First-principles data

PET-OMat-S (machine-learned potential) predicts that Co5Pd3 (space group Pmm2, No. 25) has a formation energy from the elements of 0.06 eV atom⁻¹.